First-principles data

Compound & Symmetry & Theory & Onset of direct absorption at 1 per μm [eV] & Computed onset above band gap [eV] & Onset of direct absorption at 10 per μm [eV] & Direct absorption at 589 nm [per μm] & Efficiency of an ideal solar cell 0.5 μm thick by direct absorption [%] \\
\hline
USr2Na3O6 & No. 12 & r2SCAN+U shifted to the HSE06 gap & 4.21 & 0.23 & 5.82 & 0.00 & 0.0 \\